With LAK on r²SCAN geometries, we obtain for an O atom (bonded to 2 Ga and 1 Zn; 2.58 Å from the defect) at an O vacancy holding one H (charge +1; as H on metal; the missing O was bonded to 2 In and 1 Ga; nearest metals Ga at 1.6 Å, In at 2.2 Å, In at 2.6 Å, In at 3.2 Å and In at 3.6 Å) in amorphous oxide with a metal composition of In:Ga:Zn = 3:1:1 (remark: such values missed their lab check; a learned potential made the glass) a quadrupole coupling C_Q of ¹⁷O of -4.06 MHz. With DFT-r2SCAN, we obtain for an O atom (bonded to 1 In, 1 Ga and 1 Zn; 3.13 Å from the defect) at an O vacancy holding two H (charge +2; as one H on metal and a hydroxyl; the missing O was bonded to 2 In, 1 Ga and 1 Zn; nearest metals Ga at 1.7 Å, Zn at 2.0 Å, In at 2.6 Å, In at 2.9 Å and Ga at 3.1 Å) in amorphous InGaZnO4 of low density (5.53 g/cm³) (remark: such values missed their lab check; a learned potential made the glass) a quadrupole coupling C_Q of ¹⁷O of 5.88 MHz and a field-gradient asymmetry η of 0.21.